Calculated properties

According to DFT-HSE06, the (100) facet of CaMn$_2$NP [Cmcm] (slab thickness = 7.1 Å) has a total magnetic moment per atom of 1.6 μ_B/atom.
According to DFT-HSE06, UPdIn [P$\bar{6}$2m] has a total magnetic moment per atom of 0.8 μ_B/atom. As measured, it has a saturation moment per atom of 0.1 μB (ZrNiAl type, single crystal, square-up +-++- structure below 8.5 K, neutron diffraction).
At the HISS level, the (0001) facet of La$_3$Co$_3$Bi [P6$_3$/m] (slab thickness = 10.6 Å) shows a total magnetic moment per atom of 0.4 μ_B/atom.
According to DFT-r2SCAN, nickel (Ni) has a total magnetic moment per atom of 0.7 μ_B/atom. When it is measured, the saturation moment per atom is 0.6 μB (bulk value).
At the r2SCAN+D3(BJ) level, the (001) facet of TiVGe [P4/nmm] (slab thickness = 14.0 Å) shows a total magnetic moment per atom of 0.2 μ_B/atom.
At the DFT-r2SCAN level, a sheet of MnPt2Se6 [C2/m] (2 layers) shows a total magnetic moment per atom of 0.3 μ_B/atom.
At the AM05 level, the (110) facet of cesium silver iron chloride (Cs$_2$AgFeCl$_6$) [Fm$\bar{3}$m] (slab thickness = 10.7 Å) (remark: not the ground state; doubtful: the smearing may have much effect on the result) shows a total magnetic moment per atom of 0.5 μ_B/atom.
According to LDA+SOC, Co$_3$Ge$_2$ [R$\bar{3}$m] has a total magnetic moment per atom of 0.1 μ_B/atom.
At the DFT-r2SCAN level, the (10-10) surface of WCo5 [P-62m] (11.3 Å film) shows a total magnetic moment per atom of 1.2 μ_B/atom.
At the DFT (LDA) level, U$_3$RuRh$_2$Sn$_3$ [P$\bar{6}$] shows a total magnetic moment per atom of 0.6 μ_B/atom.
At the DFT-HSE06 level, the (11-20) surface of CrTi2ZrN4 [R3m] (6.1 Å film) shows a total magnetic moment per atom of 0.4 μ_B/atom.
According to DFT-PBEsol, a (001)-cut slab of protactinium tetrachloride (PaCl$_4$) (t ≈ 8 Å, outermost Cl atoms replaced with Br) has a total magnetic moment per atom of 0.2 μ_B/atom.
According to DFT-PBEsol, a (110) film of Mg2Cr2O7 (about 15 Å thick (on the ordered crystal's own axes), with S for the outermost O) has a total magnetic moment per atom of 0.2 μ_B/atom.
According to r2SCAN+rVV10, alpha-TeVO$_4$ has a total magnetic moment per atom of 0.2 μ_B/atom.
According to DFT-r2SCAN, a (11$\bar{2}$0)-cut slab of MnCuGa (t ≈ 8 Å, outermost Cu atoms replaced with Ni) has a total magnetic moment per atom of 1.4 μ_B/atom.
At the DFT-r2SCAN level, the (001) facet of TlFeBr$_4$ [Pnna] (slab thickness = 5.1 Å) (remark: not the ground state) shows a total magnetic moment per atom of 0.8 μ_B/atom.